r²SCAN+rVV10 run on SrZrO₃ in the perovskite structure with 1 Ta and 1 N substituting for Zr and O, respectively, per 8 f.u., relaxed to zero stress, lowest-energy configuration sampled, SG P1 (remark: not checked against measurements) finished: mean bond length of Sr = 2.686 Å, shortest bond of Sr = 2.488 Å, effective coordination number of Sr = 8, largest displacement of Sr from its ideal site = 0.20 Å, mean bond length of Zr = 2.096 Å, shortest bond of Zr = 2.076 Å